Computed values

According to transition-state theory on r2SCAN+rVV10, an adsorbed Co monomer on Si(100)-(2×1) with one Cl at each end of every surface dimer (remark: this method missed its lab check on barriers; the search for paths was incomplete; it lies within the top layers, so is no ordinary adatom; may depend on the cell and k-mesh; functionals disagree on its spin) has a k$_{hop}$ per path along the easiest direction (T = 25 °C) of 8.2e-07 s⁻¹, a k$_{hop}$ per path along the easiest direction (T = 100 °C) of 0.0057 s⁻¹, a k$_{hop}$ per path along the easiest direction (T = 250 °C) of 140 s⁻¹ and a k$_{hop}$ per path along the easiest direction (T = 400 °C) of 38000 s⁻¹.
At the ωB97M-V//r2SCAN+rVV10 level, the reaction Ge-H* + SiMe3(NMe2) → Ge-SiMe3* + HNMe2 (SiMe3(NMe2) = (dimethylamino)trimethylsilane) on Si0.5Ge0.5(100), with OH on each dimer's Si and H on its Ge, on alternate sides of the row (cell footprint 1.22 nm²) (remark: r2SCAN+rVV10 missed its lab check on barriers; one random arrangement of the alloy) shows an activation energy E$_a$ referenced to the adsorbed state of 1.20 eV and a TS energy relative to separated reactants of 0.37 eV.
At the r²SCAN level, an O atom (bonded to 2 In, 1 Ga and 1 Zn; 2.98 Å from the defect) at interstitial H (charge -1; as a hydroxyl; nearest metals Ga at 2.3 Å, In at 2.6 Å, In at 2.7 Å, Ga at 2.7 Å and In at 2.9 Å) in amorphous InGaZnO_x (In/Ga/Zn molar ratio 2/2/1) (remark: such values missed their lab check; a learned potential made the glass; the structure isn't a minimum in HSE06; metals trap two of the electrons, and in HSE06 such forms are almost never as stable as charge +1) shows a ¹⁷O C_Q of -2.00 MHz and an EFG tensor asymmetry of 0.62.
According to r2SCAN on r2SCAN+rVV10 geometries, one CO2 molecule in hybrid organosilica glass (SiCOH) with CH$_2$ substituted for one in four bridging oxygens (simulation cell Si$_{32}$C$_{16}$O$_{48}$H$_{32}$) (lowest-energy site in one cell, centered 2.94 Å from the nearest atom of the pristine glass, shortest contact O–H 2.75 Å) (remark: not checked against measurements; the glass is a bond-switching model) has a solution energy (relative to the free gas, negative if bound) of -0.23 eV.
According to HSE, chlorine on the nitrogen site in freestanding monolayer h-BN (remark: a charge is only barely stable; such values missed their lab check) has a (1+/2+) charge transition level above the VBM of -0.19 eV, a (+2/+1) charge transition level relative to the vacuum level of -6.76 eV, a (0/1+) charge transition level above the VBM of 0.09 eV and a (+1/0) charge transition level relative to the vacuum level of -6.47 eV.
According to harmonic transition-state theory on r2SCAN+rVV10//rev-vdW-DF2, N$_2$H$_4$(ads) → NH$_2$NH(ads) + H(ads) on Mo(110) at an O precoverage of 10.7 nm⁻² (1.12 nm² of surface per periodic cell) (remark: the same calculation in rev-vdW-DF2 missed its lab check on clean surfaces' barriers; the layer has a lower arrangement that the search missed; the barrier may be too high, as the path starts above the reactants' lowest state) has a log10(k$_f$/s⁻¹) at 200 °C of 3.0, a log10(k$_f$/s⁻¹) at 300 °C of 4.7 and a log10(k$_f$/s⁻¹) at 400 °C of 5.9.
At the r2SCAN+rVV10 level, an F atom (in F2N; bonded to N; one of 2 alike) of reacted NF3 (split into F2N (on Ge) and F (on Ge)) on bare Ge(100), with buckled dimers (p(2×2)) (coverage 0.78 per nm²) (remark: other products may be lower) shows a fluorine–nitrogen bond length of 1.43 Å and a height along the surface normal, measured from the adsorbate-free slab's topmost heavy atom of 1.1 Å.
At the r2SCAN on HSE06 geometries level, the point defect Al$_{In}$ in bixbyite In$_2$O$_3$ (charge +1, spin 1/2, on the In site with 6 O at a mean 2.19 Å, about C2 symmetry, nucleus: In with 6 O at 2.16 to 2.33 Å, 2.33 Å from the atom with the most spin, mean of 2 alike) (remark: the isotropic part lacks core polarization) shows a Fermi contact hyperfine parameter a of ¹¹⁵In of -39.0 MHz and an axial hyperfine parameter b for indium-115 (with A∥ = a + 2b) of -1.56 MHz.